Computed values

According to DFT-PBE, a neutral missing gallium atom in tetragonal GaScN2 (space group P-4m2) (32-atom supercell) has a total magnetic moment per cell of 3 μ_B and a maximum site-projected spin moment of 0.405 μ_B.
At the DFT-PBE level, rhombohedral In4AlAs5 (space group R3m) (remark: doubtful) shows a modulus of rigidity (Hill average) of 26.00 GPa, a VRH-averaged elastic modulus E of 66.74 GPa, a C11 of 89.32 GPa, a C12 of 36.09 GPa, a C13 of 27.56 GPa and a C33 of 101.1 GPa.
According to DFT-PBE, orthorhombic NaLiTa2O6 (space group Cmmm) has a harmonic mean of the directional hole effective masses of 1.634 m_e.
According to PBEsol+D3(BJ), the (11-20) surface plane of trigonal InGa2AsSb2 (space group P3m1) (8.8 Å thin film) (remark: doubtful: it includes the strain energy of another functional's geometry) has a surface energy γ of 0.67 J m⁻².
At the DFT (r2SCAN) level, a lead dopant on an indium site (site 4 of 4) in trigonal In4Se3S (space group P3m1) (25% Pb doping, +1% biaxial strain in the (0001) plane) (remark: doubtful) shows a total magnetic moment per cell of 0.192 μ_B and a maximum site-projected spin moment of 0.028 μ_B.
According to DFT-PBEsol, monoclinic Na3YIn2S6 (space group C2/m) has an average bond length from In to its 6 closest atoms of 2.644 Å and an average bond length from Y to its 6 closest atoms of 2.725 Å.
At the revTPSS level, P substituting for Sn in GeSi2C2Sn (space group I-4m2) (1 in 5) shows a N(E) within ~0.4 eV of EF of 0.122 states/eV per atom.
According to DFT-PBEsol, a sheet of InGaTeSe has an E_f of -0.36 eV per atom.